LaRh2Si2 in I4/mmm, (100) surface, 8.2 Å film by hybrid DFT (HSE06) → density of states N(E) averaged over approximately EF ± 0.2 eV 0.236 states/eV per atom
In₅Te₂SeS₂ in R3̄m, rhombohedral by r2SCAN+SOC (remark: doubtful) → density of states N(E) averaged over approximately EF ± 0.2 eV 0.352 states/eV per atom